Compound & Symmetry & Case & Method & Remark & VBM depth below vacuum [eV] \\
\hline
SnPtS4 & P2/m & sheet, 4 layers & DFT (LDA) & - & 6.05 \\
Sn$_2$GeS$_2$Se$_4$ & Cm & nanosheet, 1L & PBE+D3(BJ) & doubtful & 5.73 \\
ZrO$_2$ & Pca2$_1$ & (100) slab, 5.3 Å thin film & DFT (LDA) & - & 7.75 \\
KBiS$_2$ & R$\bar{3}$m & (11$\bar{2}$0) slab, 4.2 Å thin film & HSE06@PBE & - & 5.00 \\